Crystal & Symmetry & System & Method & Result \\
\hline
Ru$_{6}$Mo$_{2}$CrSi$_{3}$ & Immm & - & PBEsol+DMFT & largest lasting moment of a d shell in the paramagnet 2.519 μB; largest instantaneous moment of a d shell 2.947 μB \\
BeRbCl$_{3}$ & Cmc2$_{1}$ & under uniaxial strain of +0.8% in the [001] direction & TASK & theoretical smallest direct gap 8.988 eV \\
TlPbCsCl$_{6}$ & P312 & ε$_{biax}$ = +2% in the (11-20) plane & mBEEF & theoretical smallest direct gap 2.475 eV \\
Al$_{6}$PAs$_{3}$Sb$_{2}$ & P3m1 & - & GAM & hole mass (harmonic mean over directions) 0.253 m_e \\
PdPt$_{7}$ & Fm-3m & - & PET-OMat-S (machine-learned potential) & shear modulus (Hill average) 41.90 GPa; Young's modulus (Hill average) 118.7 GPa; elastic constant C11 263.9 GPa; elastic constant C12 225.5 GPa; elastic constant C44 70.18 GPa; Poisson's ratio (Hill average) 0.417 \\
Sn2Cd3SSe4 & Imm2 & - & hybrid DFT (HSE06) & theoretical smallest direct gap 2.139 eV \\
AlYScN$_{3}$ & P-3m1 & - & PET-OMAD-S (machine-learned potential) & lowest optical phonon at the zone centre (negative if imaginary) 79.17 cm⁻¹; mean lattice thermal conductivity at 300 K 8.053 W/(m K); lattice thermal conductivity across the c axis at 300 K 8.480 W/(m K); lattice thermal conductivity along the c axis at 300 K 7.198 W/(m K); mean lattice thermal conductivity at 300 K with a single isotope of each element 8.054 W/(m K) \\
ScPt2Zn & I4/mmm & -0.75% uniaxial strain along [100] & DFT (LDA) & density of states within about 0.2 eV of the Fermi level 0.283 states/eV per atom; mean Fermi velocity 7.478 10⁵ m/s; energy relative to the unstrained cell 0.420 meV/atom; uniaxial stress, positive in tension -1.102 GPa \\
dhcp Pd & P63/mmc & +1.6% uniaxial strain along [11-20], other dimensions held & rMS-RPBEl & density of states within about 0.2 eV of the Fermi level 2.117 states/eV per atom; mean Fermi velocity 2.418 10⁵ m/s; energy relative to the unstrained cell 2.777 meV/atom; uniaxial stress, positive in tension 3.412 GPa \\
WNi & Cmcm & - & PBEsol+DMFT & largest lasting moment of a d shell in the paramagnet 0.067 μB; largest instantaneous moment of a d shell 1.054 μB; mass enhancement of the quasiparticles 1.184 \\
NaK$_{3}$N$_{4}$Br$_{2}$ & Cm & in the K$_{3}$NaN$_{4}$Cl$_{2}$ lattice & HSEsol & theoretical band gap 0.0 eV \\
2H-ZnS & - & strained +4.5% in shear between [1-100] and [0001] & Stillinger-Weber (force field) & lowest optical phonon at the zone centre (negative if imaginary) 91.03 cm⁻¹ \\